tetragonal Al1 N5 Sc4 (I4/m), S_N (next to 2 Al and 4 Sc), 1 out of 15 by r²SCAN → ΔE_sub 1.38 eV
tetragonal Be8 Cd1 Cu2 Mg1 (P-4m2), Ni_Cu, 1 out of 8 by r²SCAN (remark: doubtful: it includes the strain energy of another functional's geometry) → ΔE_sub -1.00 eV
trigonal Al2 C2 Hf3 Ti1 (P3m1), W_Ti, 1 out of 4 by r²SCAN (remark: doubtful) → ΔE_sub 0.95 eV
B4N3As (Pmm2), B-site Zn (next to 3 N), 1 of 16 replaced by r²SCAN → ΔE_sub 1.91 eV
trirutile-type magnesium tantalate, Mo_Ta, 1 out of 8 by DFT-LDA (remark: doubtful: it includes the strain energy of another functional's geometry) → ΔE_sub 3.96 eV
cubic Hf3 In1 N4 (Pm-3m), Sn_In, 1 out of 4 by SevenNet-0 (machine-learned potential) → ΔE_sub 0.80 eV
Li2SiMoTe6 (Cm), I substituting for Te (site 2 of 5), 1 in 18 by GGA-PBE → ΔE_sub -0.54 eV
trigonal C1 Hf3 N2 (P-3m1), B_N, 1 out of 8 by GGA-PBE (remark: doubtful: it includes the strain energy of another functional's geometry) → ΔE_sub 2.27 eV
monoclinic Ge3 N8 Sn3 (Pm), Ga_Sn (site 2 of 3), 1 out of 6 by DFT-LDA → ΔE_sub -0.12 eV
trigonal S3 Se1 Sn2 (P3m1), Sb_Se, 1 out of 4 by r²SCAN (remark: doubtful: it includes the strain energy of another functional's geometry) → ΔE_sub 1.88 eV
orthorhombic B2 Fe1 Ni1 (Pmn2_1), S_B (next to 2 B, 3 Fe and 4 Ni), 1 out of 16 by MACE-MPA-0 (machine-learned potential) → ΔE_sub 2.22 eV
rhombohedral In2 N8 Sc5 Y1 (R3m), Si_N (site 7 of 8), 1 out of 24 by r²SCAN+D3(BJ)-ATM (remark: doubtful: it includes the strain energy of another functional's geometry) → ΔE_sub 5.93 eV
rhombohedral Al1 As4 Ga1 In2 (R3m), Pb_Ga, 1 out of 4 by GGA-PBEsol → ΔE_sub 1.29 eV
rhombohedral Ga2 In1 O6 Sc1 (R3), Pb_In, 1 out of 4 by GGA-PBEsol → ΔE_sub 2.63 eV
triclinic K1 Rb1 Se3 (P1), Te_Se (site 2 of 4), 1 out of 18 by PET-OMat-S (machine-learned potential) → ΔE_sub 0.31 eV
Cu2CdGeTe4 (C2), P substituting for Te (site 1 of 2), under +0.75% of biaxial strain in the (110) plane, 1 in 20 by GGA-PBE (remark: doubtful) → ΔE_sub 0.66 eV
rhombohedral C2 Hf1 Ti1 (R-3m), Ta_Ti, 1 out of 7 by PET-OMat-S (machine-learned potential) → ΔE_sub -0.31 eV
rock salt hafnium nitride, P_N, 1 out of 16 by DFT-LDA (remark: doubtful: it includes the strain energy of another functional's geometry) → ΔE_sub 4.65 eV
monoclinic Ga2 In1 P3 (Cm), As_P (next to 3 Ga and 1 In), -3.6% equibiaxial strain in (11-20) ∥ cubic {110}, replacing 1 in every 12 by PW91 (remark: doubtful: it includes the strain energy of another functional's geometry) → ΔE_sub 0.20 eV
monoclinic Hf1 O6 Sn1 Sr2 (C2/m), Pb_Sn, 1 out of 4 by GGA-PBEsol → ΔE_sub 2.95 eV
BaCa2PAs (P4mm), S substituting for P, 1 in 6 by WC (remark: doubtful: it includes the strain energy of another functional's geometry) → ΔE_sub -1.15 eV
rhombohedral Al1 N2 Sc1 (R-3m), Si_Al, 1 out of 7 by PET-MAD-S 1.6+D3(BJ) (machine-learned potential) → ΔE_sub 1.61 eV
hexagonal Hf2 N2 S1 (P6_3/mmc), F_S, 1 out of 6 by GGA-PBEsol → ΔE_sub -0.86 eV
WMo3Te8 (Pmm2), I substituting for Te (site 3 of 4), 1 in 16 by rVV10 → ΔE_sub 0.52 eV
Hf2TiCN2 (P3m1), Se substituting for C, 1 in 4 by GGA-PBEsol → ΔE_sub 2.04 eV
trigonal Al2 In1 N3 (P3m1), Cd_Al (site 2 of 4), 1 out of 12 by PET-OMat-S+D3(BJ) (machine-learned potential) → ΔE_sub 4.84 eV
trigonal Hf2 Se6 Ti1 (P-3m1), Nb_Ti, 1 out of 4 by PBE+D3(BJ) → ΔE_sub 1.00 eV
cubic Hg4 Se1 Te3 (P-43m), As_Se, 1 out of 4 by PET-OMAD-S (machine-learned potential) → ΔE_sub 0.89 eV
trigonal Hg1 O2 Zn1 (P3m1), S_O (4-fold site), 1 out of 18 by MACE-MPA-0 (machine-learned potential) → ΔE_sub 0.78 eV
cubic Co2 Nb1 (Fd-3m), Ta_Nb, 1 out of 8 by PET-OMat-S (machine-learned potential) → ΔE_sub -0.22 eV
monoclinic C2 N3 Ti5 (C2/m), vanadium on the Ti site (next to 4 C and 2 N), 1 out of 15 by PET-OMat-S (machine-learned potential) → ΔE_sub 1.11 eV
FeTe (Cmme), In substituting for Fe, under -2.4% of biaxial strain in the (001) plane, 1 in 16 by rev-vdW-DF2 → ΔE_sub 1.51 eV